Calculated properties

Task: estimate the HSE06 with spin–orbit coupling result for electron carriers in Ag2 Hg1 S3 Se1 Si1 (Cm, monoclinic).
Answer: Seebeck coefficient S at T = 900 K and doping concentration 1e+18 cm⁻³ -440 uV/K, Seebeck coefficient S at T = 900 K and doping concentration 1e+19 cm⁻³ -249 uV/K and Seebeck coefficient S at T = 900 K and doping concentration 1e+20 cm⁻³ -106 uV/K

Q: What does r2SCAN with spin–orbit coupling give for electron carriers in F1 La3 N4 Si1 (Pnma, orthorhombic)?
A: The Seebeck coefficient S at T = 900 K and doping concentration 1e+18 cm⁻³ is -704 uV/K, the Seebeck coefficient S at T = 900 K and doping concentration 1e+19 cm⁻³ is -506 uV/K, the Seebeck coefficient S at T = 900 K and doping concentration 1e+20 cm⁻³ is -310 uV/K and the Seebeck coefficient S at T = 900 K and doping concentration 1e+21 cm⁻³ is -134 uV/K.

Task: estimate the HSE06 with spin–orbit coupling result for electron carriers in Al1 Si1 Te3 (P-31m, trigonal).
Answer: Seebeck coefficient S at T = 900 K and doping concentration 1e+18 cm⁻³ -667 uV/K, Seebeck coefficient S at T = 900 K and doping concentration 1e+19 cm⁻³ -469 uV/K, Seebeck coefficient S at T = 900 K and doping concentration 1e+20 cm⁻³ -277 uV/K and Seebeck coefficient S at T = 900 K and doping concentration 1e+21 cm⁻³ -113 uV/K

Task: estimate the HSE06 with spin–orbit coupling result for electron carriers in O6 Pt2 Sr3 (C2/c, monoclinic) (remark: The electrons are so heavy that they may hop rather than move in bands, which the calculation assumes).
Answer: Seebeck coefficient S at T = 900 K and doping concentration 1e+18 cm⁻³ -817 uV/K, Seebeck coefficient S at T = 900 K and doping concentration 1e+19 cm⁻³ -618 uV/K, Seebeck coefficient S at T = 900 K and doping concentration 1e+20 cm⁻³ -420 uV/K and Seebeck coefficient S at T = 900 K and doping concentration 1e+21 cm⁻³ -219 uV/K

Q: What does HSE06 with spin–orbit coupling give for electron carriers in NaCl-type ScSb?
A: The Seebeck coefficient S at T = 900 K and doping concentration 1e+18 cm⁻³ is -15 uV/K, the Seebeck coefficient S at T = 900 K and doping concentration 1e+19 cm⁻³ is -16 uV/K, the Seebeck coefficient S at T = 900 K and doping concentration 1e+20 cm⁻³ is -16 uV/K and the Seebeck coefficient S at T = 900 K and doping concentration 1e+21 cm⁻³ is -21 uV/K.

Q: What does HSE06 with spin–orbit coupling give for electron carriers in Ca1 Se5 Sn4 (Immm, orthorhombic)?
A: The Seebeck coefficient S at T = 900 K and doping concentration 1e+18 cm⁻³ is 31 uV/K, the Seebeck coefficient S at T = 900 K and doping concentration 1e+19 cm⁻³ is -130 uV/K, the Seebeck coefficient S at T = 900 K and doping concentration 1e+20 cm⁻³ is -196 uV/K and the Seebeck coefficient S at T = 900 K and doping concentration 1e+21 cm⁻³ is -84 uV/K.

Q: What does HSE06 with spin–orbit coupling give for electrons in MgCd3Te4 (I-42m)?
A: The Seebeck coefficient S at T = 900 K and doping concentration 1e+18 cm⁻³ is -380 uV/K, the Seebeck coefficient S at T = 900 K and doping concentration 1e+19 cm⁻³ is -194 uV/K and the Seebeck coefficient S at T = 900 K and doping concentration 1e+20 cm⁻³ is -70 uV/K.

Task: estimate the r2SCAN with spin–orbit coupling result for electrons in NaAlSi3O8 (P-1).
Answer: Seebeck coefficient S at T = 900 K and doping concentration 1e+18 cm⁻³ -545 uV/K, Seebeck coefficient S at T = 900 K and doping concentration 1e+19 cm⁻³ -348 uV/K and Seebeck coefficient S at T = 900 K and doping concentration 1e+20 cm⁻³ -164 uV/K

Task: estimate the r2SCAN with spin–orbit coupling result for electron carriers in Ba4 O3 (P-43m, cubic) (remark: The undoped crystal's own electrons and holes change the coefficient by 10 μV/K or more up to 10¹⁸ per cm³ at 300 K, up to 10¹⁹ at 600 K and up to 10²⁰ at 900 K, and the second set's often at heavier doping and lower temperature too. Those values hang on the gap, and on giving electrons and holes the same relaxation time. r2SCAN usually makes a gap too narrow. HSE06 gives these bands a gap of 0.46 eV).
Answer: Seebeck coefficient S at T = 900 K and doping concentration 1e+18 cm⁻³ -29 uV/K, Seebeck coefficient S at T = 900 K and doping concentration 1e+19 cm⁻³ -60 uV/K, Seebeck coefficient S at T = 900 K and doping concentration 1e+20 cm⁻³ -210 uV/K and Seebeck coefficient S at T = 900 K and doping concentration 1e+21 cm⁻³ -102 uV/K

Task: estimate the r2SCAN with spin–orbit coupling result for p-type transport in Au1 La1 Mg1 P2 (P3m1, trigonal) (remark: The undoped crystal's own electrons and holes change the coefficient by 10 μV/K or more up to 10¹⁸ per cm³ at 600 K and up to 10¹⁹ at 900 K, and the second set's often at heavier doping and lower temperature too. Those values hang on the gap, and on giving electrons and holes the same relaxation time. r2SCAN usually makes a gap too narrow. HSE06 gives these bands a gap of 0.81 eV).
Answer: Seebeck coefficient S at T = 900 K and doping concentration 1e+18 cm⁻³ 61 uV/K, Seebeck coefficient S at T = 900 K and doping concentration 1e+19 cm⁻³ 303 uV/K, Seebeck coefficient S at T = 900 K and doping concentration 1e+20 cm⁻³ 220 uV/K and Seebeck coefficient S at T = 900 K and doping concentration 1e+21 cm⁻³ 81 uV/K

Q: What does r2SCAN with spin–orbit coupling give for electron carriers in Bi2 O3 (P-42_1c, tetragonal)?
A: The Seebeck coefficient S at T = 900 K and doping concentration 1e+18 cm⁻³ is -514 uV/K, the Seebeck coefficient S at T = 900 K and doping concentration 1e+19 cm⁻³ is -318 uV/K and the Seebeck coefficient S at T = 900 K and doping concentration 1e+20 cm⁻³ is -141 uV/K.

Q: What does r2SCAN with spin–orbit coupling give for p-type transport in Ca1 O6 Pt1 Sr3 (R-3c, rhombohedral) (remark: The holes are so heavy that they may hop rather than move in bands, which the calculation assumes)?
A: The Seebeck coefficient S at T = 900 K and doping concentration 1e+18 cm⁻³ is 801 uV/K, the Seebeck coefficient S at T = 900 K and doping concentration 1e+19 cm⁻³ is 603 uV/K, the Seebeck coefficient S at T = 900 K and doping concentration 1e+20 cm⁻³ is 404 uV/K and the Seebeck coefficient S at T = 900 K and doping concentration 1e+21 cm⁻³ is 202 uV/K.

Q: What does r2SCAN with spin–orbit coupling give for electron carriers in Ag2 La2 O2 S1 Se1 (P4mm, tetragonal)?
A: The Seebeck coefficient S at T = 900 K and doping concentration 1e+18 cm⁻³ is -509 uV/K, the Seebeck coefficient S at T = 900 K and doping concentration 1e+19 cm⁻³ is -314 uV/K and the Seebeck coefficient S at T = 900 K and doping concentration 1e+20 cm⁻³ is -139 uV/K.

Task: estimate the r2SCAN with spin–orbit coupling result for p-type transport in Ba1 C2 Ni1 (Amm2, orthorhombic) (remark: The undoped crystal's own electrons and holes change the coefficient by 10 μV/K or more up to 10¹⁸ per cm³ at 300 K, up to 10²⁰ at 600 K and up to 10²⁰ at 900 K, and the second set's often at heavier doping and lower temperature too. Those values, of which some even have their sign reversed, hang on the gap, and on giving electrons and holes the same relaxation time. r2SCAN usually makes a gap too narrow. HSE06 gives these bands a gap of 0.77 eV).
Answer: Seebeck coefficient S at T = 900 K and doping concentration 1e+18 cm⁻³ -77 uV/K, Seebeck coefficient S at T = 900 K and doping concentration 1e+19 cm⁻³ -52 uV/K, Seebeck coefficient S at T = 900 K and doping concentration 1e+20 cm⁻³ 148 uV/K and Seebeck coefficient S at T = 900 K and doping concentration 1e+21 cm⁻³ 181 uV/K

Task: estimate the r2SCAN with spin–orbit coupling result for electrons in Mg(IO3)2 (P21).
Answer: Seebeck coefficient S at T = 900 K and doping concentration 1e+18 cm⁻³ -752 uV/K, Seebeck coefficient S at T = 900 K and doping concentration 1e+19 cm⁻³ -553 uV/K, Seebeck coefficient S at T = 900 K and doping concentration 1e+20 cm⁻³ -356 uV/K and Seebeck coefficient S at T = 900 K and doping concentration 1e+21 cm⁻³ -162 uV/K

Task: estimate the r2SCAN with spin–orbit coupling result for p-type transport in Cd2 Ge1 P4 (Pnma, orthorhombic) (remark: The undoped crystal's own electrons and holes change the coefficient by 10 μV/K or more up to 10¹⁸ per cm³ at 900 K, and the second set's often at heavier doping and lower temperature too. Those values hang on the gap, and on giving electrons and holes the same relaxation time. r2SCAN usually makes a gap too narrow. HSE06 gives these bands a gap of 1.26 eV).
Answer: Seebeck coefficient S at T = 900 K and doping concentration 1e+18 cm⁻³ 343 uV/K, Seebeck coefficient S at T = 900 K and doping concentration 1e+19 cm⁻³ 447 uV/K, Seebeck coefficient S at T = 900 K and doping concentration 1e+20 cm⁻³ 260 uV/K and Seebeck coefficient S at T = 900 K and doping concentration 1e+21 cm⁻³ 101 uV/K

Q: What does HSE06 with spin–orbit coupling give for p-type transport in Br1 Mo1 S1 (F-43m, cubic) (remark: The holes are so heavy that they may hop rather than move in bands, which the calculation assumes)?
A: The Seebeck coefficient S at T = 900 K and doping concentration 1e+18 cm⁻³ is 819 uV/K, the Seebeck coefficient S at T = 900 K and doping concentration 1e+19 cm⁻³ is 638 uV/K, the Seebeck coefficient S at T = 900 K and doping concentration 1e+20 cm⁻³ is 440 uV/K and the Seebeck coefficient S at T = 900 K and doping concentration 1e+21 cm⁻³ is 242 uV/K.

Task: estimate the HSE06 with spin–orbit coupling result for p-type transport in Nb2 Ni1 Ru1 Sn2 (I-42d, tetragonal).
Answer: Seebeck coefficient S at T = 900 K and doping concentration 1e+18 cm⁻³ -45 uV/K, Seebeck coefficient S at T = 900 K and doping concentration 1e+19 cm⁻³ 321 uV/K, Seebeck coefficient S at T = 900 K and doping concentration 1e+20 cm⁻³ 357 uV/K and Seebeck coefficient S at T = 900 K and doping concentration 1e+21 cm⁻³ 200 uV/K

Q: What does r2SCAN with spin–orbit coupling give for holes in RhP3 (Im-3) (remark: The undoped crystal's own electrons and holes change the coefficient by 10 μV/K or more up to 10²⁰ per cm³ at 300 K, up to 10²⁰ at 600 K and up to 10²⁰ at 900 K, and the second set's often at heavier doping and lower temperature too. Those values, of which some even have their sign reversed, hang on the overlap, and on giving electrons and holes the same relaxation time. r2SCAN can close a real gap. HSE06 gives these bands no gap)?
A: The Seebeck coefficient S at T = 900 K and doping concentration 1e+18 cm⁻³ is -13 uV/K, the Seebeck coefficient S at T = 900 K and doping concentration 1e+19 cm⁻³ is -11 uV/K and the Seebeck coefficient S at T = 900 K and doping concentration 1e+20 cm⁻³ is 10 uV/K.

Q: What does r2SCAN with spin–orbit coupling give for electron carriers in N1 O1 P1 (Cc, monoclinic)?
A: The Seebeck coefficient S at T = 900 K and doping concentration 1e+18 cm⁻³ is -665 uV/K, the Seebeck coefficient S at T = 900 K and doping concentration 1e+19 cm⁻³ is -467 uV/K, the Seebeck coefficient S at T = 900 K and doping concentration 1e+20 cm⁻³ is -275 uV/K and the Seebeck coefficient S at T = 900 K and doping concentration 1e+21 cm⁻³ is -123 uV/K.

Q: What does r2SCAN with spin–orbit coupling give for holes in Ag2HfF6 (P-62m) (remark: The holes are so heavy that they may hop rather than move in bands, which the calculation assumes)?
A: The Seebeck coefficient S at T = 900 K and doping concentration 1e+18 cm⁻³ is 926 uV/K, the Seebeck coefficient S at T = 900 K and doping concentration 1e+19 cm⁻³ is 728 uV/K, the Seebeck coefficient S at T = 900 K and doping concentration 1e+20 cm⁻³ is 530 uV/K and the Seebeck coefficient S at T = 900 K and doping concentration 1e+21 cm⁻³ is 333 uV/K.

Q: What does r2SCAN with spin–orbit coupling give for electron carriers in Ga1 O4 V1 (I-4, tetragonal)?
A: The Seebeck coefficient S at T = 900 K and doping concentration 1e+18 cm⁻³ is -739 uV/K, the Seebeck coefficient S at T = 900 K and doping concentration 1e+19 cm⁻³ is -541 uV/K, the Seebeck coefficient S at T = 900 K and doping concentration 1e+20 cm⁻³ is -344 uV/K and the Seebeck coefficient S at T = 900 K and doping concentration 1e+21 cm⁻³ is -159 uV/K.

Q: What does HSE06 with spin–orbit coupling give for electron carriers in Ba2 Bi1 Ca2 O1 P1 (I4mm, tetragonal)?
A: The Seebeck coefficient S at T = 900 K and doping concentration 1e+18 cm⁻³ is -56 uV/K, the Seebeck coefficient S at T = 900 K and doping concentration 1e+19 cm⁻³ is -235 uV/K and the Seebeck coefficient S at T = 900 K and doping concentration 1e+20 cm⁻³ is -132 uV/K.

Q: What does HSE06 with spin–orbit coupling give for electron carriers in Ag1 Cl2 Cs1 (Cmcm, orthorhombic)?
A: The Seebeck coefficient S at T = 900 K and doping concentration 1e+18 cm⁻³ is -518 uV/K, the Seebeck coefficient S at T = 900 K and doping concentration 1e+19 cm⁻³ is -321 uV/K and the Seebeck coefficient S at T = 900 K and doping concentration 1e+20 cm⁻³ is -142 uV/K.